MoVSi4 [C2/m] by r2SCAN -> average Mo-site bond length (10 nearest neighbors) 2.604 Å